* LaGd₃O₄Br₄ (Amm2): r2SCAN+D3 calculated band gap 4.23 eV
* CdBeTe2 (Pna21): HSE calculated band gap 2.68 eV
* Cu3SnS4 (I-42m): LDA calculated band gap 0.00 eV [lab value: Cu3SnS4 (tetragonal, I-42m): optical gap = 1.35 eV (spray pyrolysis film, optical absorption)]
* PtZrS₂ (P3m1): r²SCAN calculated band gap 0.00 eV